{"formula": "SbScSe", "sg": "P4/nmm, #129", "case": "(110) face, 5.4 Å thin film", "xc": "DFT-LDA", "remark": "doubtful: it includes the strain energy of another functional's geometry", "surface energy σ [J m⁻²]": 0.63}
{"formula": "intermetallic NbMo2", "sg": "I4/mmm, #139", "case": "(001) face, 4.8 Å thin film", "xc": "r²SCAN", "surface energy σ [J m⁻²]": 3.82}
{"formula": "intermetallic BaCaZnBi2", "sg": "Cmc2_1, #36", "case": "(100) face, 9.5 Å thin film", "xc": "HSE", "surface energy σ [J m⁻²]": 0.60}
{"formula": "calcium tin selenide (Ca3SnSe4)", "sg": "P4/mmm, #123", "case": "(110) face, 11.8 Å thin film", "xc": "SCAN+rVV10", "remark": "doubtful: it includes the strain energy of another functional's geometry", "surface energy σ [J m⁻²]": 0.46}
{"formula": "rubidium sodium iridium bromide (Rb2NaIrBr6)", "sg": "P-3m1, #164", "case": "(10-10) face, 12.7 Å thin film", "xc": "GGA-PBEsol", "surface energy σ [J m⁻²]": 0.09}
{"formula": "Sc2Cu2Bi", "sg": "P4/mbm", "case": "(101) surface, 6.7 Å film", "xc": "MACE-MPA-0 (machine-learned potential)", "surface energy σ [J m⁻²]": 1.02}
{"formula": "scandium bismuth telluride (Sc3BiTe2)", "sg": "Immm, #71", "case": "(001) face, 18.6 Å thin film", "xc": "vdW-DF3-opt2", "surface energy σ [J m⁻²]": 0.87}
{"formula": "magnesium zinc oxide (Mg5ZnO6)", "sg": "P-4m2, #115", "case": "(110) face, 4.0 Å thin film", "xc": "r²SCAN", "surface energy σ [J m⁻²]": 1.22}
{"formula": "intermetallic LaRh2CoGa4", "sg": "R-3m, #166", "case": "(11-20) face, 4.2 Å thin film", "xc": "r²SCAN", "surface energy σ [J m⁻²]": 1.37}
{"formula": "Ga2NP", "sg": "Cm", "case": "(010) surface, 3.5 Å film", "xc": "DFT-LDA", "remark": "doubtful: it includes the strain energy of another functional's geometry", "surface energy σ [J m⁻²]": 0.78}
{"formula": "intermetallic TaPt2", "sg": "I4/mmm, #139", "case": "(001) face, 8.4 Å thin film", "xc": "PET-MAD-S 1.6 (machine-learned potential)", "surface energy σ [J m⁻²]": 2.34}
{"formula": "intermetallic Ni4Au3", "sg": "I4/mmm, #139", "case": "(100) face, 4.1 Å thin film", "xc": "BEEF-vdW", "remark": "doubtful: it includes the strain energy of another functional's geometry", "surface energy σ [J m⁻²]": 1.32}
{"formula": "C2Hf3N3Zr2", "sg": "I4mm, #107", "case": "(110) face, 6.8 Å thin film", "xc": "GGA-PBEsol", "surface energy σ [J m⁻²]": 1.74}
{"formula": "potassium scandium selenide (KScSe2)", "sg": "P-3m1, #164", "case": "(10-10) face, 13.6 Å thin film", "xc": "r²SCAN", "surface energy σ [J m⁻²]": 0.45}
{"formula": "AcKSeTe", "sg": "R3m, #160", "case": "(11-20) face, 4.6 Å thin film", "xc": "r²SCAN", "surface energy σ [J m⁻²]": 0.48}
{"formula": "chromium iron antimonide (CrFe3Sb4)", "sg": "P-3m1, #164", "case": "(10-10) face, 3.4 Å thin film", "xc": "TM", "remark": "doubtful: it includes the strain energy of another functional's geometry", "surface energy σ [J m⁻²]": 1.25}
{"formula": "yttrium gallium selenide (Y2Ga2Se)", "sg": "R-3m, #166", "case": "(11-20) face, 8.2 Å thin film", "xc": "HSE", "remark": "doubtful: it includes the strain energy of another functional's geometry", "surface energy σ [J m⁻²]": 1.23}
{"formula": "hexagonal BaBr2", "case": "(10-10) face, 14.6 Å thin film", "xc": "GGA-PBEsol", "surface energy σ [J m⁻²]": 0.23}
{"formula": "La2H5", "sg": "I41/amd", "case": "(110) surface, 7.8 Å film", "xc": "PET-OMat-S (machine-learned potential)", "surface energy σ [J m⁻²]": 0.73}
{"formula": "Zr2BN", "sg": "Cmcm", "case": "(001) surface, 6.4 Å film", "xc": "PET-OMat-S (machine-learned potential)", "surface energy σ [J m⁻²]": 2.29}
{"formula": "yttrium tungsten oxide (YWO4)", "sg": "C2/c, #15", "case": "(010) face, 16.4 Å thin film", "xc": "HSE", "remark": "doubtful: it includes the strain energy of another functional's geometry", "surface energy σ [J m⁻²]": 0.58}
{"formula": "NiAsS", "sg": "Pca21", "case": "(100) surface, 5.6 Å film", "xc": "GGA-PBEsol", "surface energy σ [J m⁻²]": 0.64}
{"formula": "Cd3HgSeTe3", "sg": "Cm", "case": "(010) surface, 11.3 Å film", "xc": "r²SCAN+rVV10", "surface energy σ [J m⁻²]": 0.34}
{"formula": "intermetallic Ni2AgAl3", "sg": "P3m1, #156", "case": "(11-20) face, 8.3 Å thin film", "xc": "GAM", "remark": "doubtful: it includes the strain energy of another functional's geometry", "surface energy σ [J m⁻²]": 1.88}